First-principles data

- Hf2ZrSeTe5 (space group P3m1): rev-vdW-DF2 D(E) averaged from about 0.2 eV below to about 0.2 eV above EF 0.280 states/eV per atom
- CdIn2O4 (space group R3m): r2SCAN elastic tensor component C33 225.1 GPa, elastic tensor component C44 39.29 GPa, Poisson's ratio (Hill) 0.358, longitudinal wave speed cL in a polycrystal 5.498 km/s, polycrystalline shear wave velocity 2.585 km/s, Debye temperature derived from elastic moduli 360.3 K
- MgAc2O4 (space group I4/mmm): PBEsol bulk modulus B 142 GPa
- CdAl4As2P2S (space group Pm), +1.5% biaxial strain in the (001) plane: HSE06 longest center-to-vertex distance in the As coordination polyhedron 2.577 Å, lattice strain Δd/d0 of the (001) planes -0.803 %